First-principles data

Formula & Space group & Case & Functional & Remark & Result \\
\hline
K3Er2RhS6 & C2/m & (10-1) surface & r²SCAN & - & surface energy per unit area 0.44 J/m² \\
Ba5Ge3 & P4/ncc & - & GGA-PBEsol & - & crystallographic density Dx 5.21 g/cc; decomposition energy (negative if stable) 18 meV/atom; electronic density of states at the Fermi level N(EF) 0.39 per eV per atom \\
tetragonal BaAgAl3 & #107 & - & r²SCAN & - & computed Eg 0.00 eV \\
orthorhombic Y8Bi7Te9 & #25 & - & r2SCAN+rVV10 & - & crystallographic density Dx 7.81 g/cc; decomposition energy (negative if stable) 22 meV/atom; cohesive energy (E_coh) 4.36 eV/atom; electronic density of states at the Fermi level N(EF) 0.16 per eV per atom \\
monoclinic Tl2TaF7 & #14 & - & HSE & - & computed Eg 5.91 eV \\
orthorhombic LuBi2InS6 & #31 & - & r2SCAN+rVV10 & - & net magnetization 0.00 μB per atom \\
cubic CdB6O10 & #198 & - & r²SCAN & - & formation energy per atom -2.39 eV/atom \\
cubic La2Al2O(311) & #227 & - & r²SCAN & - & surface energy per unit area 1.03 J/m² \\
monoclinic TiTaVIr3Ge2Bi(10-1) & #8 & - & r²SCAN & may be polar & surface energy per unit area 1.90 J/m² \\
orthorhombic LaRhGe2(131) & #63 & - & r²SCAN & on (131), next to Rh & ΔE‡_diss(H2*, r²SCAN) 0.12 eV; transition-state (TS) energy for H2 splitting at the r2SCAN level -0.02 eV \\
cubic CoTi7N8(100) & #225 & - & r²SCAN & on the TiN side of (100), next to N and Ti & activation barrier Ea for dissociative adsorption of H2(g) calculated with the r2SCAN functional 0.76 eV; ΔE‡_diss(H2*, r²SCAN) 0.83 eV; transition-state (TS) energy for H2 splitting at the r2SCAN level 0.76 eV; r2SCAN energy of H2 fragments coadsorbed on neighboring sites 0.63 eV \\
tetragonal Ba5PtSe4 & #87 & - & r2SCAN+rVV10 & - & crystallographic density Dx 5.63 g/cc; decomposition energy (negative if stable) 41 meV/atom; cohesive energy (E_coh) 4.84 eV/atom \\
rhombohedral SrCa2(OH)F5 & #166 & - & HSE & - & computed min. direct gap 6.58 eV \\
H2Si2O3 & R-3m & - & HSE & - & computed min. direct gap 8.14 eV \\
orthorhombic AlTaMoO6 & #65 & - & r2SCAN+rVV10 & - & elastic shear modulus 126 GPa; modulus of elasticity in tension 325 GPa \\
rhombohedral Cs4TlPb2BiF12(10-14) & #148 & - & HSE06, as a correction to r2SCAN & from the mean of two faces 0.6 eV apart & ionization potential from the HSE06 hybrid functional 5.09 eV; electron affinity χ calculated with HSE06 0.45 eV \\